First-principles data

Formula, Symmetry, System, Method, Remark, Vertical photoionization energy for electron emission from charge state -2 [eV], "Vertical transition energy for radiative hole capture, initial charge state -2 [eV]"
α-Al2O3, R-3c, "Si on Al's site next to interstitial H, net spin 1 μB at charge -1 and 0 μB at charge -2, in a metastable form at charge -1", HISS, it has rearranged away from the named sites; such values missed their lab check, 4.56, 4.89